First-principles data

When the CrMn3Te4(10-10) surface in P-3m1, No. 164 (t_film = 10.7 Å) is calculated with GGA-PBEsol (remark: not the ground state), the mean nearest-neighbour distance is 2.733 Å, the slab thickness between the outermost nuclei is 9.695 Å and the smallest interatomic separation is 2.678 Å.